Simulation summary

Crystal & Symmetry & Functional & Remark & Formation energy [eV per atom] \\
\hline
CdPb2O2I2 & C2/m, #12 & rVV10 & - & -1.2 \\
Zn5HgMg2Se8 & P3m1, #156 & HSE06 hybrid DFT & - & -0.9 \\
Cd2SeTe & R3m, #160 & HSE06 hybrid DFT & doubtful: it includes the strain energy of another functional's geometry & -0.7 \\
AlGaK2O4 & P2/m, #10 & HSE06 hybrid DFT & - & -2.1 \\
AgNa2AsO4 & I-4, #82 & rev-vdW-DF2 & - & -1.4 \\
AgCuSi2N2O2 & Pm, #6 & DFT (PBEsol) & - & -1.3 \\
Mg2CdZn3Te6 & P3m1 & PET-OMat-S (machine-learned potential) & - & -0.6 \\
ZnPb5MgTe7 & R3m, #160 & MACE-MPA-0 (machine-learned potential) & - & -0.4 \\